AcRh₂B₂ (space group Fddd, #70) / r2SCAN / formation energy: -0.7 eV per atom
Al₃Sc alloyed with 3% Ta occupying Sc sites / our DFT code (PBE) / antiphase boundary energy on the cross-slip plane: 338 mJ/m² / change of the lattice constant by the solute: -0.420 %
bimetallic Pd-on-Ir(111) system at an imposed strain ε = −1% / RPBE with the computational hydrogen electrode / overpotential of oxygen reduction: 0.640 V
PbHfO₃ (lead hafnium oxide) (space group R3c, #161) / r2SCAN / electronic permittivity by r2SCAN: 5.42
C15 ThIr₂, (100) face / r2SCAN / surface energy: 1.7 J/m²
AuBe (space group Pm-3m, #221), (110) face / PBE / surface energy: 1.0 J/m²
BaPdHg (space group P6₃/mmc, #194) / r2SCAN / density: 8.50 g/cm³ / energy above competing phases: -19 meV/atom / cohesive energy: 2.83 eV/atom / states at Fermi level: 0.38 per eV per atom
SmAlO₃ (samarium monoaluminate) (space group R-3c, #167) / HSE06 (remark: 4f levels left out) / calculated least direct gap: 6.33 eV
B in Si(001) at +3% strain under As at Δμ = −0.12 eV / our DFT code (r2SCAN) / surface energy: 0.642 J/m² / distance to a phase boundary: 0.73 eV / segregation energy: 0.0625 eV
SrGa₂O₄ (strontium gallate) (space group P6₃22, #182) / HSE06 / calculated band gap: 4.4 eV; vs measured: SrGa2O4 (phase not stated): optical gap 4.7 eV (optical absorption)
ZnPtV2O8 (space group Pmma), N on O's site / r2SCAN, against HSE06's band edges / defect's acceptor level, above the valence-band top: 1.22 eV / defect's deepest level, from the nearer band edge: 1.22 eV
CuSe (space group R-3m), (01-18) surface / r2SCAN / surface energy: 0.2 J/m²
rock-salt caesium hydride (space group Fm-3m, #225) / r2SCANh / calculated band gap: 3.3 eV; vs measured: band gap 4.4 eV (at zero pressure)
CsBeBN₂ (space group Fmmm, #69) / HSE06 / calculated band gap: 3.1 eV
Pd-on-Pd(100) growth (substrate temperature 390 K, deposition rate 0.001 ML/s) / VASP (PBE) / terrace barrier: 0.737 eV / log10 of the islands per cm²: 12.18 / seed left bare at 1 ML: 30.8 % / atoms swapped into the seed: 0.0 %
YNiGa (space group Pnma, #62), interstitial H atom / r2SCAN / binding energy of one added H atom: 0.43 eV / volume that one added H atom takes up: 2.1 Å³ / change of the cell's net moment with one H atom added: 0.00 μB